Crystal; Space group; Case; Method; Remark; Result
Li₇Hf₁₄N₁₈; C2/m; -; r2SCAN meta-GGA; -; atomic volume 11.0 Å³ per atom
W24N47Cl; P1; -; r2SCAN meta-GGA; -; "D_calc 5.78 g/cm^3; formation energy ΔEcp relative to the most competing phases 196 meV per atom; cohesion energy 6.09 eV atom⁻¹"
CuSeO₄; P1̄; -; HSE06, on the structure from r2SCAN+U+rVV10, of the electrons alone, at long wavelengths; -; "refraction index 1.861; Δn 0.160"
Zn₂PdO₄; P4₁22; -; r2SCAN meta-GGA; -; bulk modulus 177 GPa
OsSeS; Pca2₁; -; HSEsol; -; formation energy -0.51 eV atom⁻¹
LiMgMn₂Te₄; I4̄; -; r2SCAN meta-GGA; -; net spin moment 1.12 Bohr magnetons per atom
Zn₄S₃Cl₂; Cmc2₁; -; r2SCAN+rVV10; -; atomic volume 20.7 Å³ per atom
Zn4GaAlAs2Se4; Pm; -; r2SCAN meta-GGA; -; net spin moment 0.00 Bohr magnetons per atom
PbBi2O4; I4/mmm; -; r2SCAN+rVV10; -; "D_calc 9.19 g/cm^3; cohesion energy 3.94 eV atom⁻¹"
InHF₂; Pnma; -; r2SCAN+rVV10; -; net spin moment 0.00 Bohr magnetons per atom
Sr3SiO5; P4/ncc; interstitial H; derived from the study of a defect (r2SCAN, against HSE06's band edges), and from the study of self-trapping (r2SCAN, with the carrier's self-interaction removed); -; energy cost of replacing a hole with a proton -1.01 eV
Hf₂Al₄C₅; R3̄m; -; HSE06 hybrid DFT; -; net spin moment 0.00 Bohr magnetons per atom
Sc₄Ir₃Sn; P4/mmm; (112) slab; RPBE; on (112), next to Ir and Sc; "RPBE energy barrier for dissociative chemisorption of N₂(g) 0.70 eV; dissociation barrier of adsorbed N₂ (RPBE) 0.96 eV; N₂ dissociation TS energy (RPBE) 0.70 eV; E_ads(dissociated N₂, adjacent fragments, RPBE) -0.95 eV"
Hg2CdZnTe4; I-42m; -; r2SCAN+rVV10; -; net spin moment 0.00 Bohr magnetons per atom
Nb₅S₄; I4/m; (310) slab; r2SCAN meta-GGA; -; work function 3.75 eV
MnPtSi; Pnma; elements: metals; r2SCAN meta-GGA; -; minimum anti-site pair energy 1.15 eV